{"formula": "monoclinic HfO2", "sg": "P2_1/c", "case": "Al replacing Hf, charge +1, spin 1, about C1 symmetry, nucleus: O with 3 Hf at 2.03 to 2.18 Å, 2.71 Å from the atom with the most spin", "xc": "PBEsol on HSE06 geometries", "remark": "a lower, rearranged state exists; the sign means little, as η is near 1", "¹⁷O nuclear quadrupole coupling e²Qq/h [MHz]": 1.16}
{"formula": "alpha-quartz SiO2", "sg": "P3221", "case": "interstitial C, charge +1, spin 1/2, about C1 symmetry, nucleus: O with 1 C at 1.17 Å, part of the defect and with the most spin", "xc": "r2SCAN on HSE06 geometries", "remark": "a lower, rearranged state exists", "¹⁷O nuclear quadrupole coupling e²Qq/h [MHz]": -4.18, "atomic spin population (Voronoi partitioning) [electrons]": 0.443}